Formula & Symmetry & System & Functional & Remark & Result \\
\hline
(11$\bar{2}$0)-oriented trigonal InBSb$_{2}$ surface & P3m1 & film thickness 8.1 Å & r²SCAN+D3(BJ) & - & IP 4.6 eV \\
(100)-oriented tetragonal copper indium aluminum telluride Cu$_{2}$InAlTe$_{4}$ surface & I$\bar{4}$2m & film thickness 15.2 Å & HSE06 hybrid DFT & - & EA 3.6 eV \\
RbVP2S7 & C2 & neutral P interstitial, 33-atom cell & HSE06 hybrid DFT & - & theoretical largest gap near E$_{F}$ 1.982 eV; theoretical energy gap between occupied and unoccupied states 1.982 eV; net magnetic moment of the simulation cell (spin only) 5 μB; maximum spin magnetic moment on a single atom 1.835 μB \\
ULi$_{2}$S$_{3}$ & C2/m & neutral native S interstitial, 36-atom host supercell & r2SCAN meta-GGA & - & net magnetic moment of the simulation cell (spin only) 10 μB; maximum spin magnetic moment on a single atom 1.895 μB \\
trigonal yttrium germanide Y$_{2}$Ge & P31m & neutral Y vacancy (12-fold site), 27 atoms per supercell & DFT (PBEsol) & - & density of states within about 0.4 eV of the Fermi energy 1.112 states/eV per atom \\
rhombohedral titanium vanadium molybdenum carbide Ti$_{6}$VMoC$_{4}$ & R3m & neutral C vacancy (next to 1 Mo, 4 Ti and 1 V), 24 atoms per supercell & HISS & - & density of states within about 0.4 eV of the Fermi energy 0.493 states/eV per atom \\
monoclinic As$_{2}$Se$_{3}$ (arsenic triselenide) & C2/m & As-site C (3-fold site), 1 out of 12 & DFT-LDA & doubtful: it includes the strain energy of another functional's geometry & substitutional energy 3.5 eV \\
Ca2HfO4 & Pbam & (100) surface, 8.5 Å film & HISS & - & theoretical min. direct gap 4.113 eV \\